DFT (r2SCAN) predicts that an In atom (bonded to 5 O; to 6 O without the defect; 3.76 Å from the defect) at an O vacancy holding one H (charge -1; as H on metal; the missing O was bonded to 3 In and 1 Ga; nearest metals In at 2.1 Å, In at 2.3 Å, Ga at 2.4 Å, In at 2.6 Å and Ga at 3.7 Å) in glassy InGaZnO4 (remark: such values missed their lab check, which had only other elements; a learned potential made the glass; metals trap two of the electrons, and in HSE06 such forms are almost never as stable as charge +1) has a ¹¹⁵In quadrupolar coupling constant C_Q of 137 MHz and a quadrupolar asymmetry of 0.23.